Computed values

C₁₂H₁₆F₆N₂O₄V₂ [P1̄, triclinic]
functional: r²SCAN+rVV10
electron occupation of the 2p subshell per nitrogen atom: 2.9
barycentre of the filled part of the N 2p band referenced to the valence band edge Ev: -7.27 eV
electron occupation of the 1s subshell per hydrogen atom: 0.5
barycentre of the filled part of the H 1s band referenced to the valence band edge Ev: -7.43 eV
electron occupation of the 3d subshell per vanadium atom: 2.9
barycentre of the filled part of the V 3d band referenced to the valence band edge Ev: -3.55 eV